compound & system & method & remark & result \\
\hline
the gas-phase protolysis GeH2I2 + HI → GeHI3 + H2 & - & CCSD(T)//ωB97X-D3(BJ) & the same calculation in ωB97M-V missed its lab check on activation energies; its basis overbinds saddles with such heavy atoms, so the barrier is probably too low & enthalpy barrier at 298 K with respect to the free reactants on the singlet potential energy surface 168.6 kJ/mol \\
homogeneous gas reaction in which Ni(PF$_3$)$_3$ oxidatively adds CH$_3$CH$_2$I to afford Ni(C$_2$H$_5$)I(PF$_3$)$_3$ & - & r²SCAN-D4//ωB97X-D3(BJ) & the same calculation in ωB97M-V missed its lab check on activation energies; backside and radical paths weren't searched & enthalpy barrier at 298 K with respect to the free reactants on the singlet potential energy surface 23.1 kJ/mol \\
gas-phase formation of RuH$_2$F$_3$ and SiH$_3$F from RuHF$_4$ and SiH$_4$ via ligand exchange & - & PW6B95-D3(BJ)//ωB97X-D3(BJ) & not checked against measurements; spin-contaminated & enthalpic barrier at 298 K from infinitely separated reactants along the doublet reaction path 89.9 kJ/mol \\
Co(CH$_2$CHCH$_2$)(CO)$_3$ + CH$_3$CH(CH$_3$)OH → Co(CH$_3$CH(CH$_3$)O)(CO)$_3$ + CH$_3$CHCH$_2$ (protonolysis, gas phase) & - & PW6B95-D3(BJ)//ωB97X-D3(BJ) & the same calculation in ωB97M-V missed its lab check on activation energies & ΔH‡(298 K) relative to separated reactants on the triplet surface 99.8 kJ/mol \\
gas-phase reaction SnCl$_4$ + H$_2$O$_2$ → Sn(OOH)Cl$_3$ + HCl & - & r²SCAN-D4//ωB97X-D3(BJ) & the same calculation in ωB97M-V missed its lab check on activation energies; the saddle lies below the separated products & enthalpy barrier at 298 K with respect to the free reactants on the singlet potential energy surface 41.7 kJ/mol \\
gas-phase reaction SiF$_4$ + H$_2$O$_2$ → SiF$_3$OOH + HF & - & r²SCAN-D4//ωB97X-D3(BJ) & the same calculation in ωB97M-V missed its lab check on activation energies & enthalpy barrier at 298 K with respect to the free reactants on the singlet potential energy surface 99.2 kJ/mol \\
gas-phase metathesis reaction Sn(N(CH$_3$)$_2$)4 + Al(CH$_3$)$_3$ ⟶ Sn(N(CH$_3$)$_2$)3(CH$_3$) + Al(N(CH$_3$)$_2$)(CH$_3$)$_2$ & - & r²SCAN-D4//ωB97X-D3(BJ) & not checked against measurements & enthalpy barrier at 298 K with respect to the free reactants on the singlet potential energy surface -58.7 kJ/mol \\
gas-phase protolysis Ir(acac)3 + CH3OH → Ir(CH3O)(acac)2 + Hacac & Hacac: acetylacetone (enol), acac: acetylacetonate & PW6B95-D3(BJ)//ωB97X-D3(BJ) & the same calculation in ωB97M-V missed its lab check on activation energies; the saddle lies below the separated products & enthalpy barrier at 298 K with respect to the free reactants on the singlet potential energy surface 87.4 kJ/mol \\